Hf₂S₅Se₃Ti₂ (P1, #1) / HSE06 (remark: doubtful: it includes the strain energy of another functional's geometry) / HfTiS₄–HfTiSe₄ mixing energy (C2/c endmembers as reference): 0.158 meV/atom